Calculated properties

formula & case & method & E$_{kin}$,⊥(SiBr) at t = 72.38 fs [eV] & E$_{kin}$,⊥(SiBr) at t = 84.34 fs [eV] & E$_{kin}$,⊥(SiBr) at t = 96.88 fs [eV] & E$_{kin}$,⊥(SiBr) at t = 109.93 fs [eV] & E$_{kin}$,⊥(SiBr) at t = 123.13 fs [eV] \\
\hline
H-terminated Si(100)-(2×1) (initially one H per dimer atom) with 3.4 H atoms per nm² replaced by Br & recoil ejection of SiBr from the surface, 19.03 eV of recoil energy imparted along the outward normal to the entire SiBr moiety, attached via 3 Si–Si bonds with its Si lying 2.07 Å beneath the topmost atom, 1.18 nm² simulation cell, 0 K, single run & r²SCAN molecular dynamics & 9.63 & 8.94 & 8.45 & 8.08 & 7.91 \\